{"compound": "PbZrO3 with the perovskite structure", "system": "fully optimized at 0 GPa, R3c space group", "method": "r2SCAN+rVV10", "remark": "not checked against measurements", "mean lead–ligand distance [Å]": 2.610, "shortest Pb–ligand distance [Å]": 2.506, "Pb effective coordination number": 6.4, "largest lead shift from the ideal position [Å]": 0.51, "mean zirconium–ligand distance [Å]": 2.095, "shortest Zr–ligand distance [Å]": 2.044}